1. monoclinic Cd1 Mg2 Se3 (space group Cc): SCAN (remark: doubtful: it includes the strain energy of another functional's geometry) E_form -1.19 eV per atom
2. rhombohedral Al4 Co2 Cu1 Ru1 (space group R3̄m), neutral cobalt vacancy (V(Co)), 32 atoms/cell: optPBE-vdW electronic DOS in a window of about ±0.4 eV centered on the Fermi energy 0.513 states/eV per atom
3. SmTlS2 (space group R-3m), neutral Tl-on-Sm antisite, 28-atom cell: DFT (PBEsol) avg. 1NN radial relaxation around the defect (+ outward, − inward) -0.010 Å, maximum host-atom displacement Δr_max 0.061 Å
4. monoclinic Co2 Ni5 Pt5 (space group C2/m): DFT (r2SCAN) electronic DOS in a window of about ±0.4 eV centered on the Fermi energy 0.956 states/eV per atom, near-EF spin polarization -62.88 %, max. atomic spin moment ms 2.155 μB
5. Bi2Al4O9 (space group Pbam), In substituting for Al (6-fold site), 1 in 8: DFT (PBEsol) calculated largest Eg near the Fermi energy 2.835 eV, calculated gap between the highest occupied and lowest unoccupied levels 2.835 eV
6. tetragonal La1 Pd6 Sc1 (space group P4/mmm), neutral scandium on the palladium site (Sc(Pd)) (next to 8 Pd and 4 Sc), 32 atoms/cell: DFT (r2SCAN) avg. 1NN radial relaxation around the defect (+ outward, − inward) 0.032 Å, maximum host-atom displacement Δr_max 0.204 Å
7. tetragonal Ga4 V2 Zr1 (space group I4/mmm), substitutional hafnium impurity at the zirconium site (Hf(Zr)), 1/4 substitution: DFT (PBEsol) substitution energy 0.37 eV
8. triclinic Bi3 Rh6 Se1 Te8 (space group P1), dopants far apart: hybrid DFT (HSE06) (remark: doubtful: it includes the strain energy of another functional's geometry) defect–defect interaction energy (negative if attractive) -0.020 eV
9. scheelite-type SrMoO4 (space group I41/a), Ca substituting for Sr, 1 in 8: TASK calculated largest Eg near the Fermi energy 4.562 eV, calculated gap between the highest occupied and lowest unoccupied levels 4.562 eV
10. hexagonal Hf1 Pd6 Sc1 (space group P6₃/mmc), substitutional yttrium impurity at the scandium site (Y(Sc)), 1/4 substitution: DFT (PBEsol) substitution energy 0.11 eV
11. monoclinic Lu4 Sc2 Si1 Zn5 (space group Cm): DFT (r2SCAN) mean nearest-neighbour (NN) distance of scandium for a coordination number of 8 2.954 Å, mean nearest-neighbour (NN) distance of lutetium for a coordination number of 8 2.954 Å
12. Ni8CuAu (space group C2/m): BLYP net magnetic moment μ 0.41 μB/atom
13. rhombohedral In1 Sb2 Se1 (space group R3m), nanosheet, 1-layer: HSE06+D3(BJ) (remark: doubtful) workfunction 5.50 eV
14. rhombohedral Co1 Hf1 Ni1 Si3 (space group R3m), substitutional gold impurity at the nickel site (Au(Ni)), 1/4 substitution: AM05 electronic DOS in a window of about ±0.4 eV centered on the Fermi energy 0.432 states/eV per atom
15. D019 WCo3 (space group P63/mmc), Bi substituting for Co, 1 in 18: DFT (PBEsol) electronic DOS in a window of about ±0.4 eV centered on the Fermi energy 0.941 states/eV per atom, total magnetic moment per cell 0.000 μB, max. atomic spin moment ms 0.000 μB
16. (110)-oriented monoclinic Ag3 In2 Sn2 surface (space group C2/m), 9.0 Å thick film: DFT (PBEsol) workfunction 4.32 eV
17. monoclinic As2 Nb5 P4 Ta1 (space group Cm), neutral arsenic vacancy (V(As)) (site 1 of 2), supercell size: 36 atoms, reference: pure elements: DFT (PBEsol) formation energy E_f 4.00 eV
18. HfZrN (space group P2/m): RPA@r2SCAN formation energy referenced to the P3̄m1 phases of Hf₂N and Zr₂N -1.246 meV per atom
19. Pt3Si (space group Pnma): DFT (r2SCAN) electronic DOS in a window of about ±0.4 eV centered on the Fermi energy 0.291 states/eV per atom
20. TiNbCAs (space group P-6m2), P substituting for As (next to 6 Ti), 1 in 8: DFT (PBEsol) substitution energy -0.41 eV
21. rhombohedral ordered Sn₀.₅GeSi₁.₅N₄ (space group R3m), neutral germanium on the silicon site (Ge(Si)), supercell size: 28 atoms, reference: pure elements: PET-OMAD-S+D3(BJ) (machine-learned potential) formation energy E_f 2.58 eV
22. rhombohedral Ac1 Br1 F1 I1 (space group R3m), nanosheet, 2 layers thick: optB86b-vdW (remark: doubtful) conduction band minimum below the vacuum level 3.18 eV
23. (001)-oriented tetragonal Ir2 Ni1 O6 surface (space group P4₂/mnm), 13.9 Å thick film: BEEF-vdW electronic DOS in a window of about ±0.2 eV centered on the Fermi energy 0.529 states/eV per atom, near-EF spin polarization -4.78 %, max. atomic spin moment ms 1.316 μB
24. tetragonal Bi2 Mg1 O6 (space group P4₂/mnm), substitutional nitrogen impurity at the oxygen site (N(O)) (site 1 of 2), 1/24 substitution: sX-LDA calculated largest Eg near the Fermi energy 0.268 eV, calculated gap between the highest occupied and lowest unoccupied levels 0.268 eV, total magnetic moment per cell 1 μB, max. atomic spin moment ms 1.040 μB [experimental value: Bi2 Mg1 O6 (P42/mnm): band gap = 1.8 eV (approximate, n-type conducting)]
25. tetragonal Co1 Si2 W1 Zr1 (space group I4̄m2), neutral silicon on the tungsten site (Si(W)), 25 atoms/cell: DFT (r2SCAN) electronic DOS in a window of about ±0.4 eV centered on the Fermi energy 0.625 states/eV per atom, near-EF spin polarization -22.92 %, total magnetic moment per cell 6.074 μB, max. atomic spin moment ms 1.872 μB
26. tetragonal Sc8 Ta1 (space group I4/mmm): PET-MAD-S 1.6 (machine-learned potential) (remark: without LO-TO splitting) highest Γ-point phonon frequency 215 cm⁻¹
27. WMo4Rh5 (space group P4/mmm), Hf substituting for Mo (site 2 of 2), 25% Hf: DFT (r2SCAN) (remark: doubtful) c lattice constant 19.42 Å
28. Cd4HgZnS6 (space group P3m1), neutral Li interstitial, 36-atom cell, from the pure elements: WC (remark: doubtful: it includes the strain energy of another functional's geometry) formation energy E_f -0.65 eV
29. epsilon-dititanium nitride (space group P4₂/mnm), substitutional vanadium impurity at the titanium site, with 25% vanadium: revTPSS (remark: doubtful: the average over energy may be far from the value at the Fermi level itself, and can even change the other way) electronic DOS in a window of about ±0.4 eV centered on the Fermi energy 0.581 states/eV per atom
30. monoclinic Al4 As2 B5 Ga1 P8 (space group Cm): DFT (PBEsol) (remark: doubtful: it relaxed to a cell whose proportions differ from the given one's by over 8%) volume per atom 16.1 Å^3/atom
31. tetragonal B1 C1 Pd1 Y1 (space group P4/nmm): DFT (PBEsol) c33 308.9 GPa, c44 71.70 GPa, VRH Poisson's ratio 0.286, polycrystalline longitudinal sound velocity 6.390 km/s, transverse sound velocity vt of the polycrystalline aggregate 3.500 km/s, Debye temperature (elastic) 490.9 K
32. ZrSnS3Se (space group P3m1), Sb substituting for Sn (site 1 of 2), 1 in 6: HSE06+D3(BJ) (remark: doubtful: it includes the strain energy of another functional's geometry) substitution energy 1.34 eV